DFT results

Compound, Space group, Case, Method, Remark, Result
Cd5SSe3Te, R3m, -, r²SCAN+rVV10, -, atomic volume 28.9 Å³ per atom
AlCrO2Cl2, Pmm2, -, rVV10, doubtful: two programs disagree under rVV10, conduction-band effective mass 1.88 m₀
Bi2O2S, Pnnm, -, DFT-PBEsol, doubtful: this method may have relaxed the cell to another structure than the given one; without LO-TO splitting, highest Γ-point phonon frequency 518 cm⁻¹
PtN2O2, R-3m, under an applied pressure of 1 GPa, SevenNet-l3i5+D3(BJ) (machine-learned potential), -, atomic volume 14.9 Å³ per atom
ZnAl2SnO6, P-3m1, ε_biax = +0.8% in the (0001) plane, r²SCAN+D3(BJ), -, calculated energy gap 0.00 eV
ScPtRhZn, I-4m2, -, DFT-PBEsol, -, DOS within ~0.2 eV of EF 0.445 states/eV per atom; average electron speed at the Fermi level 4.023 10⁵ m/s
W2TaAl3, Cmmm, -, hybrid DFT (HSE06), -, E_form -0.08 eV per atom
Sn2Ge2SSe3, R3m, "ε_[11-20] = +1.5%, uniaxial", DFT-PBEsol, doubtful: it relaxed to a cell whose proportions differ from the given one's by over 8%; without LO-TO splitting, highest Γ-point phonon frequency 216 cm⁻¹
RhCo3Zn4, P4/mmm, -, DFT-PBEsol, -, density 9.455 g/cc; nearest-neighbor distance averaged over all atoms 2.475 Å; unit-cell parameter a 4.057 Å; unit-cell parameter c 5.775 Å; average Co-site bond length (8 nearest neighbors) 2.480 Å
Pb4S3Se, Pmmm, -, DFT (r2SCAN), doubtful, harmonic mean of the directional hole effective masses 0.140 m₀
MgB2C2, Pnnm, -, HISS, -, atomic volume 9.1 Å³ per atom
AlTlBi2, I-42d, -, SevenNet-0 (machine-learned potential), -, shear modulus (VRH average) 8.30 GPa; Young's modulus (Voigt–Reuss–Hill average) 22.75 GPa; C11 36.36 GPa; C12 22.41 GPa; C13 27.21 GPa; C33 40.40 GPa
MgHg3SeTe3, R3m, lattice parameters set to CdHg3SeTe3 values, B3PW91, -, calculated direct band gap 0.945 eV
ZnHg3SSe2Te, Pmm2, -, PET-OMAD-S (machine-learned potential), -, shear modulus (VRH average) 14.82 GPa; Young's modulus (Voigt–Reuss–Hill average) 40.49 GPa; max. Γ phonon freq. (computed cell) 250.9 cm⁻¹; Hg4SSe2Te–Zn4SSe2Te mixing energy (Pmm2 endmembers as reference) 5.384 meV atom⁻¹; Poisson's ratio (Voigt–Reuss–Hill average) 0.366; aggregate compressional wave velocity VP 3.061 km s⁻¹
PtNiCuAl3, P3m1, -, MACE-MPA-0 (machine-learned potential), -, lowest optical phonon frequency at Γ (imaginary shown as negative) 78.15 cm⁻¹
anti-CdI2-type Ti2O, -, "ε_[1-100] = -2%, uniaxial", hybrid DFT (HSE06), -, atomic volume 11.8 Å³ per atom